Simulation summary

| Compound | Symmetry | System | Method | Remark | Electronic DOS in a window of about ±0.2 eV centered on the Fermi energy [states/eV per atom] |
|---|---|---|---|---|---|
| Co1 Sn2 | I4/mcm, no. 140 | (101)-oriented surface, 8.2 Å thick | PBEsol | - | 0.697 |
| Pd1 Sc1 Y1 | P-62m, no. 189 | (10-10)-oriented surface, 12.2 Å thick | r2SCAN+SOC | - | 1.174 |
| Ba1 Ir1 | P6<sub>3</sub>/mmc, no. 194 | (11-20)-oriented surface, 7.9 Å thick | HSE06 | doubtful | 0.464 |
| Al1 Pd2 Sc4 | R-3m, no. 166 | (0001)-oriented surface, 14.7 Å thick | MS-B86bl | - | 0.647 |
| Al1 Mg2 Pd1 | P6<sub>3</sub>/mmc, no. 194 | (0001)-oriented surface, 8.6 Å thick | v2-sregTM | - | 0.294 |
| Ni2 Sn1 Zr1 | Fm-3m, no. 225 | (110)-oriented surface, 8.8 Å thick | LDA | - | 0.754 |
| Ag2 La1 Zn2 | I4/mmm, no. 139 | (100)-oriented surface, 8.5 Å thick | PBEsol | doubtful | 0.615 |
| Pt | I4/mmm, no. 139 | (110)-oriented surface, 16.6 Å thick | r²SCAN | - | 1.161 |
| Nb3 Ru5 Ti2 | C2/m, no. 12 | (100)-oriented surface, 6.5 Å thick | r²SCAN | - | 0.926 |
| Cr5 V1 | Cmmm, no. 65 | (100)-oriented surface, 12.0 Å thick | TM | - | 0.783 |
| Cu3 Pt3 Ti2 | R32, no. 155 | (10-10)-oriented surface, 10.1 Å thick | r2SCAN+rVV10 | - | 0.586 |
| TiCoAs | Pnma | (010) surface, 7.3 Å film | r2SCAN+rVV10 | - | 0.837 |